First-principles data

Calculations on dissociative electron ionisation of an isolated TeBr2 molecule giving neutral TeBr, Br⁺ and 2 outgoing electrons with ωB97M-V//ωB97X-D3(BJ) (remark: not checked against measurements) yield a thermochemical reaction threshold ΔE(0 K) of 13.64 eV.